r²SCAN predicts that the chlorine–phosphorus complex (Cl_Te–P_Te) in zincblende zinc telluride (Cs geometry, charge q = 0) has a mean bond length d_P–Zn from the defect P to its 4 nearest Zn atoms (64-atom host supercell, 1×1×1 k-mesh) of 2.318 Å, a mean bond length d_Cl–Zn from the defect Cl to its 3 nearest Zn atoms (64-atom host supercell, 1×1×1 k-mesh) of 2.593 Å and a net spin magnetic moment of 0 μ_B.
ωB97M-V/SMD//B3LYP-D4 predicts that the second transition state in the aqueous cleavage of the Si-P bond of SiH2(OH)-PH2 (a cluster model of phosphorus-doped silicon) by HF2⁻ with NH4⁺ (3 further explicit waters, etchant at 1 mol/L, its parts already together, associative path; at this point: Si-P breaks and 2 H transfers) has a Si(central)–P(leaving) Wiberg index of 0.54, an IAO atomic charge at the Si centre of 1.24 e and a net atomic charge of the leaving P from IAO population analysis of -0.21 e.
r²SCAN predicts that an O atom (bonded to 3 In and 1 Ga; 3.08 Å from the defect) at interstitial H (charge -1; as H on metal; nearest metals In at 1.8 Å, Ga at 2.3 Å, Ga at 2.5 Å, In at 3.0 Å and In at 3.1 Å) in amorphous ternary oxide containing indium and gallium in a mole ratio of 1 to 2 (remark: such values missed their lab check; a learned potential made the glass; usually not the lowest form at this charge) has an electric quadrupole coupling constant C_Q of the O-17 nucleus of 1.26 MHz and an asymmetry ηQ of the quadrupole coupling tensor of 0.57.
r2SCAN molecular dynamics gives one impact of a neutral 50 eV Ar atom on Br-passivated 2×1 Si(100) surface with each dimer atom capped by a single Br (θ = 0°, impact point 0.1 Å from the uppermost Si atom, impact parameter 0.77 Å to an Br at +2.1 Å and 0.10 Å to an Si at 0 Å relative to the top, Ts = 0 K) (remark: not checked against measurements; not converged with the k-mesh; one trajectory, not a mean) a number of lost slab bonds between the atoms that remain, after relaxing of 8 and a count of newly formed bonds among the remaining slab atoms after relaxation of 11.
rev-vdW-DF2 on r2SCAN+rVV10 geometries predicts that one H2 molecule in Si-rich a-SiN:H with 13 at.% H (Si52N56H16 model) (at the minimum-energy site of one simulation cell, centre 2.24 Å from the closest atom of the guest-free glass, closest contact H···H = 2.16 Å) (remark: not checked against measurements; the glass is a bond-switching model) has an E_sol (vs. free gas, < 0 if bound) of -0.12 eV.
ωB97M-V/SMD//B3LYP-D4 gives NH3-mediated Si–N bond cleavage in the Si(OH)3-NH2 cluster model of SiN_x in water (associative attack at 1 molar etchant, with 3 more water molecules included explicitly) (remark: this method missed its lab check; the change with temperature is unreliable; ωB97M-V's Si-N barriers are far below those from measured etch rates) an activation free energy at 80 °C (largest rise from the reactants or any earlier minimum) of 61.7 kJ/mol and a common logarithm of the transition-state theory (TST) rate per bond per second in 1 molar etchant at 80 °C of 3.7.
LAK on r2SCAN geometries predicts that an O atom (bonded to 2 Ga and 2 Zn; 3.10 Å from the defect) at interstitial H (charge -1; as H on metal; nearest metals Zn at 1.6 Å, Zn at 2.0 Å, Zn at 2.4 Å, Ga at 2.5 Å and Ga at 2.9 Å) in amorphous ternary oxide containing gallium and zinc in a mole ratio of 1 to 2 (remark: such values missed their lab check; a learned potential made the glass; usually not the lowest form at this charge; includes a lasting rearrangement of the glass) has an electric quadrupole coupling constant C_Q of the O-17 nucleus of -2.93 MHz.
HSE06 on r2SCAN geometries predicts that an In atom (bonded to 5 O; 3.49 Å from the defect) at interstitial H (charge -1; as H on metal; nearest metals In at 1.9 Å, In at 1.9 Å, In at 3.2 Å, In at 3.2 Å and In at 3.5 Å) in amorphous ternary oxide containing indium and zinc in a mole ratio of 5 to 1 (remark: such values missed their lab check, which had only other elements; a learned potential made the glass; usually not the lowest form at this charge; includes a lasting rearrangement of the glass) has a ¹¹⁵In quadrupole coupling C_Q (eQV_zz/h) of -311 MHz.
ωB97M-V//r2SCAN+rVV10 predicts that the reaction Ga* + CO(g) → Ga(CO)* at a top Ga atom (originally bonded to 5 F) on fivefold site on the (01-12) surface of GaF3 (2.01 nm² supercell) (remark: not checked against measurements) has a reaction energy ΔE for taking up the ligand of -0.87 eV.
HSE06 ΔSCF on r2SCAN+rVV10 geometries predicts that a surface Hf atom (bonded to 6 O, and to F of the adsorbate; 0.9 Å below the adsorbate-free surface's top heavy atom; one of 2 alike) beside reacted F2 (split into 2 × F (on Hf)) on hydroxylated m-HfO2(001) slab with 7.6 bridge-bonded OH per nm² of surface (adsorbed at a surface density of 0.95 × 10¹⁴ per cm²) (remark: its lab check passed, but had no case like this; other products may be lower; less sure for a transition metal in a compound) has a Hf 4f7/2 binding energy shift relative to the substrate peak of -0.13 eV.
LC-ωPBE-D3(BJ)/SMD//B3LYP-D4 gives the aqueous cleavage of the Si-F bond of Si(OH)3-F by OH⁻ (6 further explicit waters, etchant at 1 mol/L, associative path) (remark: this method missed its lab check) an activation free energy at 25 °C (largest rise from the reactants or any earlier minimum) of 61.5 kJ/mol and a common logarithm of the transition-state theory (TST) rate per bond per second in 1 molar etchant at 25 °C of 2.0.
HSE predicts that gadolinium substituting for boron (Gd_B) in c-boron phosphide (remark: not converged with the cell's size; 4f levels left out) has a (+1/0) defect level above the top of the valence band of 0.39 eV and a (+1/0) defect level below the bottom of the conduction band of 1.57 eV.
HSE06 (relaxed in HSE06) gives substitutional Cl on the O site in amorphous In-Zn-O (In:Zn = 1:1) (remark: a learned potential made the glass; not checked against measurements; a lower hop is often missed; one hop doesn't show how mobile it is) a σ_site of the lowest single-jump barrier for Cl migration, charge +1 of 0.51 eV.
r²SCAN gives an O atom (bonded to 1 Ga and 3 Zn at 1.84 to 2.37 Å) in amorphous ternary oxide containing gallium and zinc in a mole ratio of 1 to 5 (non-defective cell, melt-quench realization 3) (remark: such values missed their lab check; a learned potential made the glass) an electric quadrupole coupling constant C_Q of the O-17 nucleus of 3.26 MHz and an asymmetry ηQ of the quadrupole coupling tensor of 0.21.
r2SCAN + harmonic transition-state theory gives interstitial chlorine (Cl_i) diffusion in RuTi [Pm-3m, #221] (P_HCl = P_H2 = 1 bar, hypothetical dilute solution with compound formation suppressed) (remark: not checked against measurements) a base-10 logarithm of the permeability in atoms per meter per second at 100 °C of -81.8, a base-10 logarithm of the permeability in atoms per meter per second at 400 °C of -37.7 and a base-10 logarithm of the permeability in atoms per meter per second at 800 °C of -17.2.
r2SCAN+rVV10 gives a surface O atom (bonded to 2 Zr, and to Al of the adsorbate; level with the adsorbate-free surface's top heavy atom) beside intact adsorbed AlMe2Cl on bare (-111) surface of monoclinic ZrO2 (adsorbed at a surface density of 0.75 × 10¹⁴ per cm²) a shortest O-Zr bond distance of 2.07 Å, a longest O–Zr bond length of 2.14 Å and an O–Al bond length to the adsorbate of 1.76 Å.
rev-vdW-DF2 predicts that CH3 on the PF3-modified RuAl(100) slab (aluminum termination, initial PF3 surface density 1.9 per nm²) (supercell area of 1.07 nm²) has a q_ads (Bader) of -0.75 e, a change in surface work function after adsorption of 0.19 eV and a highest harmonic wavenumber of the adsorbate of 2974 cm-1.
HSE06 on r2SCAN geometries gives an O atom (bonded to 2 Ga and 1 Zn at 1.82 to 1.98 Å) (the lower in coupling of 2 such) in amorphous ternary oxide containing gallium and zinc in a mole ratio of 2 to 1 (non-defective cell, melt-quench realization 3) (remark: such values missed their lab check; a learned potential made the glass; the sign means little, as η is near 1) an electric quadrupole coupling constant C_Q of the O-17 nucleus of -4.30 MHz.
GGA-PBEsol gives the band of the bend of CH bonded to two C and Rh (mixed with the bend of CH bonded to two C and Ru; the 6th highest in wavenumber of 6 such; 4 modes per cell) at the reacting site after the step RuCp2 → Ru(C5H5)* + C5H5* on bare Rh(111) surface (1.0 nm² surface cell) (remark: not checked against measurements; the product may have lower forms) a per-cell infrared absorption intensity for light polarized normal to the surface of 33 km/mol.
r²SCAN predicts that an O atom (bonded to 1 Ga and 2 Zn; 3.71 Å from the defect) at an O vacancy holding two H (charge 0; as two H on metals; the missing O was bonded to 2 Ga and 1 Zn; nearest metals Ga at 1.8 Å, Ga at 2.1 Å, Zn at 2.1 Å, Ga at 3.5 Å and Zn at 3.7 Å) in amorphous ternary oxide containing gallium and zinc in a mole ratio of 1 to 1 (remark: such values missed their lab check; a learned potential made the glass) has an electric quadrupole coupling constant C_Q of the O-17 nucleus of 4.34 MHz and an asymmetry ηQ of the quadrupole coupling tensor of 0.58.
HSE06 ΔSCF on r2SCAN+rVV10 geometries predicts that a surface Si atom (bonded to F and 3 O, and to N of the adsorbate; 1.2 Å below the adsorbate-free surface's top heavy atom) beside intact adsorbed SiMe2(NMe2)2 on α-cristobalite SiO2(101) surface with 4.9 F atoms per nm² (adsorbed at a surface density of 0.61 × 10¹⁴ per cm²) (remark: its lab check passed, but had no case like this) has a Si 2p3/2 BE (vs. E_vac of the adsorbate-free surface, one-point calibration to experiment) of 109.52 eV and a Si 2p3/2 binding energy shift relative to the substrate peak of -0.33 eV.
HSE06 on r2SCAN geometries predicts that an In atom (neighbours O at 2.08, 2.12, 2.13, 2.19 and 2.28 Å; nearest metal In at 3.29 Å; 4.27 Å from the defect) at an O vacancy with one H 2.6 Å away (charge 0; as H on metal; the missing O was bonded to 3 In and 1 Zn; the metals nearest to the vacant site are In at 1.8 Å, Zn at 1.9 Å, In at 2.2 Å, In at 2.7 Å and In at 3.4 Å) in amorphous ternary oxide containing indium and zinc in a mole ratio of 2 to 1 (remark: not checked against measurements; a learned potential made the glass; the structure isn't a minimum in HSE06; it may ionize in a larger cell; this method's Ga and In couplings were 30 to 70% too small in two measured radicals; the isotropic part lacks core polarization; this form is never the stable one in HSE06) has an isotropic hyperfine constant A_iso of ¹¹⁵In of 93.0 MHz, an A_min(¹¹⁵In) (hyperfine principal value of smallest magnitude) of 91.0 MHz, a ¹¹⁵In HFCC (intermediate-magnitude principal component) of 92.0 MHz and a principal hyperfine parameter Aii of ¹¹⁵In (largest in magnitude) of 96.0 MHz.
RPBE//rev-vdW-DF2 gives the reaction SiH3CH3* → CH3* + SiH3* on Si-terminated tetragonal WSi2(112) precovered with 4.0 N(CH3)2 per nm² (1.24 nm² cell) (remark: not checked against measurements) a reaction energy at infinite separation of the adsorbed species of 0.32 eV.
r²SCAN gives Al_Hf near the a-HfO2/a-InGaZn4O7 interface (interface 1, depth 1.0 Å into a-HfO2, 5 oxygen neighbors) (remark: one site in one model; the glass itself may hold the carrier; involves a charge at which the stack's own anions bond to each other; not converged with the cell's size; the same calculation in HSE06 missed its lab check) a thermodynamic charge-state transition energy (+1/-1) measured from the valence band top of amorphous InGaZn4O7 of 0.43 eV.